| compound | symmetry | case | method | remark | highest spin magnetic moment among all atomic sites [Bohr magnetons] |
|---|---|---|---|---|---|
| Na₃Ce₂C₄O₁₂F | P6₃/mmc | - | MGGAC | - | 1.022 |
| aluminum niobate | P2 | fluorine dopant on an oxygen site (site 4 of 6), 1 out of 24 | HSE | doubtful: differences from other cells or methods may come from unequal k-meshes, smearings or other settings | 0.389 |
| Cs₃MnH₅ | I4/mcm | - | r2SCAN+rVV10 | - | 3.684 |
| B-Ta2O5 | C2/c | Zn substituting for Ta, 1 in 12 | GGA-PBEsol | - | 0.792 |
| trirutile Ta₂VO₆ | - | hafnium dopant on a vanadium site, 1 out of 4 | r²SCAN | not the ground state | 2.215 |
| copper(II) tantalate | P-1 | - | MVS | - | 0.675 |
| Ruddlesden-Popper Ba2ZrO4 | I4/mmm | Ge substituting for O (next to 1 Zr), 1 in 20 | r²SCAN | doubtful | 0.892 |
| (11-20)-oriented O3-sodium cobalt oxide surface | R-3m | thickness t = 7.2 Å | HSE | - | 2.913 |
| TiCoPtAl | R3m | - | DFT-LDA | - | 1.040 |
| (100)-oriented MnBiS₂Br surface | C2/m | thickness t = 18.7 Å | r2SCAN+rVV10 | not the ground state | 4.572 |
| PdBi₂MnO₆ | R3 | iron dopant on a manganese site, 1 out of 4 | r2SCAN+rVV10 | not the ground state | 3.856 |
| Co₃Si | - | (100) surface slab, about 8 Å thick, with iron in place of the outermost cobalt | GGA-PBEsol | doubtful: the cells may differ in a second way, such as a distortion that only some of them made, so their differences needn't come from the stated change | 2.473 |
| gadolinium tantalate | P2/c | - | SOGGA | - | 6.786 |
| (010)-oriented Mg₅VO₆ surface | C2/m | thickness t = 4.5 Å | mBEEF | - | 1.871 |
| LiCrCoIO₆ | R3 | - | vdW-DF-cx | - | 2.466 |
| SrLaFeSnO6 | Pc | - | GGA-PBEsol | not the ground state | 3.879 |